Calculated properties

[r2SCAN] LaMg2Si2 (space group I4/mmm): ε1 at 633 nm = 5.3, dielectric loss factor ε″ at 633 nm wavelength = 17